Computed values

According to r2SCAN+rVV10, Al(100) [Fm-3m] on top of Sr2Nb5O9(001) [P4/mmm] has a work per unit area to separate the interface into two free surfaces of 1.17 J m-2, a shortest distance across the interface of 1.98 angstrom and a contact potential difference Φ(Al) − Φ(Sr2Nb5O9) of 1.40 eV.